Cd₃In [Pm3̄m]
functional: GGA-PBEsol
remark: the lattice has imaginary phonons at 295 K in one or more functionals
lattice parameter along the a axis: 4.450 Å

cyclo[CH(SiI₂)CHCHCHCH](ads) → C5H5(ads) + SiI₂(ads) over Si-terminated NbSi₂ (101̄2)
functional: harmonic transition-state theory on RPBE//rev-vdW-DF2
remark: the surface itself rearranges; further bonds break past the saddle
log₁₀(k_−1/s⁻¹), reverse step, per site with θ = 1 for each reacting adsorbate, T = 300 °C: 4.3

one Zr atom on free-standing monolayer h-BN with a single B vacancy whose 3 rim atoms are replaced by O, where it lands, in a periodic sheet of 71 atoms
functional: r2SCAN+rVV10
highest occupied eigenvalue aligned to the electrostatic vacuum potential on the atom's side: -2.75 eV
LUMO energy relative to the vacuum level on the atom's side: -1.91 eV

a 5-layer stack of MoS2 in AbA BcB CaC AcA BaB stacking, sites lettered from the bottom, anions in capitals
functional: HSE06 on r2SCAN+rVV10 geometries
remark: not checked against measurements
calculated band gap E_g: 1.5 eV